Simulation summary

crystal, symmetry, functional, unscreened plasma frequency [eV], rms band velocity at the Fermi level [×10⁵ m/s], resistivity–mean free path product (ρλ) [×10⁻¹⁶ Ω m²], smallest intraband plasma frequency [eV], maximum Drude plasma frequency [eV], ρ_0λ along the best axis [×10⁻¹⁶ Ω m²]
Ga3In5Ba2, "P-4m2, No. 115", r2SCAN, 3.33, 7.24, 35.4, 1.92, 3.85, 27.2
low-temperature Ir2LaSi2, -, r2SCAN, 4.10, 6.20, 18.8, 3.32, 5.32, 11.6
Zn2Pt2YSr, "P-3m1, No. 164", r2SCAN, 4.66, 5.03, 13.2, 3.07, 5.28, 11.0
La2RhAu3Ga4, P-4m2, r2SCAN, 4.08, 4.96, 15.2, 1.88, 4.82, 10.9